| formula | space group | method | minimum direct energy gap less the fundamental gap with the dielectric-dependent hybrid DD-r²SCANH [eV] |
|---|---|---|---|
| Ca1 O4 W1 | No. 13 | DD-r2SCANH with spin-orbit coupling | 0.18 |
| Al1 O4 Ta1 | No. 12 | DD-r2SCANH with spin-orbit coupling | 0.32 |
| F2 O1 Se1 | No. 29 | DD-r2SCANH with spin-orbit coupling | 0.00 |
| Bi1 Na1 S2 | No. 166 | DD-r2SCANH with spin-orbit coupling | 0.10 |
| Ag1 Ga1 S4 Zn2 | No. 82 | DD-r2SCANH with spin-orbit coupling | 0.00 |
| CsK2Sc(PO4)2 | P-3m1 | DD-r2SCANH with spin-orbit coupling | 0.17 |
| Na2Se2O7 | P-1 | DD-r2SCANH with spin-orbit coupling | 0.13 |
| WSeS | P-3m1 | DD-r2SCANH with spin-orbit coupling | 0.58 |